First-principles data

At the r2SCAN level, the N–Ti complex (Nᵢ–Ti_Si) in 4H-carborundum (ground-state configuration in each charge state) (remark: not checked against measurements) shows a relaxation volume (charge -1, Fermi level at the valence band top) of 16.9 Å³, a relaxation volume (charge -1, Fermi level at the conduction band bottom) of 16.5 Å³, a slope of the formation energy with tensile biaxial strain in the (001) plane (charge -1, Fermi level at the valence band top) of -246 meV/%, a slope of the formation energy with tensile strain under uniaxial stress along [100] (charge -1, Fermi level at the valence band top, minimum over orientations) of -125 meV/% and a slope of the formation energy with tensile strain under uniaxial stress along [100] (charge -1, Fermi level at the valence band top, maximum over orientations) of -46 meV/%.

At the ωB97X-D3(BJ) level, the gas-phase protolysis SiHCl3 + HBr → SiBrCl3 + H2 shows a Si-Br distance (new bond in the first product) of 2.18 Å, a Si-Br Mayer bond order (new bond in the first product) of 1.25, a Hirshfeld charge on the Si in the first product of 0.32 e, a H-H distance (new bond in the second product) of 0.76 Å and a H-H Mayer bond order (new bond in the second product) of 1.00.

At the HSE06//r2SCAN+rVV10 level, the reaction N(surface) + 3/2 F2(g) → 3 F(surface) + 1/2 N2(g) on AlN(0001), with three F for every four top Al atoms, after replacing 3.0 N per nm² by 3 F each (1.00 nm² cell) (remark: not checked against measurements; a rebuilt layer, which a real surface needn't reach; the polar slab has an unscreened field) shows a mean reaction energy (from zero up to this coverage) of -11.77 eV.

At the harmonic transition-state theory on rev-vdW-DF2 level, the reaction Mo(C6H6)2* → Mo(C6H6)* + C6H6* on Mo(110) precovered with 1.1 C6H6 per nm² (1.75 nm² cell) (remark: this method missed its lab check on clean surfaces' barriers; the barrier may be too high, as the path starts above the reactants' lowest state; a lower path, on which other bonds change too, may exist; the path may rise further; any barrier to entering the layer is left out; only an estimate, as no saddle converged; may be too fast, as any rise to the separated fragments isn't counted) shows a log10 of the reaction probability per collision from the gas (300 °C, if the layer doesn't block it) of -1.7.

According to RPBE//rev-vdW-DF2, the reaction HCOOH* → CHOH* + O* on Ru(0001) precovered with 5.9 CH3 per nm² (1.02 nm² cell) has an activation barrier from the adsorbed reactant of 1.19 eV and an energy of the transition state less that on the clean surface, both relative to the gas of 0.50 eV.

At the r2SCAN+rVV10 level, the etch step (*O)3SiF + HCl(g) + NH3(g) → (*O)2SiClF + *OH + NH3(g) (HCl breaking the Si-O back bond, with NH3 as the proton's relay) on (101) surface of α-cristobalite SiO₂ with a single-silanol density of 4.9 nm⁻² (supercell cross-section 1.63 nm²) (remark: not checked against measurements) shows a reaction energy (from the separated reactants to the separated products) of 0.67 eV and a reaction energy (from the separated reactants to the separated products, at the best site found) of 0.08 eV.

At the r2SCAN with HSE06 band edges level, a Sb-on-In substitution in ordered In₀.₅Al₀.₅P (space group P-4m2) shows a highest stable charge of 2 e and a lowest stable charge of -1 e.

According to HSE06 on r2SCAN geometries, an O atom (bonded to 1 In and 2 Ga at 1.82 to 2.22 Å) in amorphous phase of In-Ga-Zn-O with 2:3:1 cation stoichiometry (non-defective cell, melt-quench realization 8) (remark: such values missed their lab check; a learned potential made the glass) has a quadrupole coupling C_Q of ¹⁷O of 6.42 MHz.